Computed values

According to r²SCAN+rVV10 with HSE06 band edges, monolayer α-In2Se3 (octahedral In down) on 1T-TaS2 (remark: this method failed a lab check: a barrier's change between two contacts, against spectra) has an n-type barrier height of 0.014 eV and a p-type barrier height of 1.524 eV.

According to r²SCAN with hybrid band edges, amorphous Ca0.6Y0.4O1.2 on GaN (remark: a learned potential made the glass; this method failed a lab check: barrier for electrons) has a conduction-edge offset (insulator minus the semiconductor) of 1.012 eV.

At the r²SCAN+rVV10 with HSE06 band edges level, P4/nmm HfSiS(001) on I4/mmm Rb2HgO2(001) (remark: this method failed a lab check: a barrier's change between two metals on one substrate) shows an n-type barrier height of 2.66 eV and a p-type barrier height of 0.74 eV.

According to r²SCAN with HSE06 band edges, a WIr/N-terminated diamond (001) stack (remark: this method failed its lab check) has an n-type barrier height of 3.40 eV and a p-type barrier height of 1.90 eV.